crystal; case; method; longitudinal acoustic velocity along c (open circuit) [km/s]
wurtzite-structure AlN with 25% of its cation sites occupied by Er; cell and ions relaxed to zero stress, single Al₃₆Er₁₂N₄₈ SQS cell; r²SCAN+rVV10; 7.51